First-principles data

When a beryllium dopant on an aluminum site in monoclinic CsRbTlAlS₄ in C2/c is calculated with r²SCAN, against HSE06's band edges, the donor transition level below the conduction band minimum is 1.34 eV, the acceptor energy level E_A measured from the top of the valence band is 1.21 eV and the depth of the defect's deepest level from the nearer band edge is 1.21 eV. We ran r²SCAN+rVV10 on orthorhombic Li₂MgSnSe₄ in Aem2 and found that its ρ is 3.86 g/cc, its E_hull (compound itself excluded from the hull) is 11 meV per atom and its cohesive energy (E_coh) is 3.50 eV atom⁻¹. As measured, Li2MgSnSe4 (orthorhombic) has a density of 3.867 g/cm³ (calculated from X-ray cell). We ran r²SCAN on trigonal KAg(CN)₂ in P-31c and found that its ρ is 2.42 g/cc, its E_hull (compound itself excluded from the hull) is 202 meV per atom and its cohesive energy (E_coh) is 4.80 eV atom⁻¹. In experiments on it, the density is 2.36 g/cm³ (298 K). We ran r²SCAN on the monoclinic Ir₄GeSb₃ (012) surface in P2₁/m and found that its work function Φ is 4.84 eV. We ran r²SCAN on orthorhombic Lu₂Mg₃O₆ in Fddd and found that its bulk elastic modulus is 128 GPa. We ran r²SCAN+rVV10 on trigonal Li₂Hf₄Te₉ in P321 and found that its calculated smallest direct band-gap energy E_g,dir is 0.24 eV. When molybdenite (molybdenum disulfide) in P6₃/mmc is calculated with r²SCAN+rVV10, the ρ is 4.90 g/cc, the E_hull (compound itself excluded from the hull) is -257 meV per atom and the cohesive energy (E_coh) is 5.02 eV atom⁻¹. Experimentally, MoS2 (P63/mmc) has a density of 5.06 g/cm³ (molybdenite) and a cohesive energy of 5.18 eV per atom. When the rhombohedral Li₃Ta₈Ir₈Ga₃Sn₅ (0001) surface in R3m is calculated with r²SCAN (remark: may be polar), the specific surface energy is 1.94 J m-2.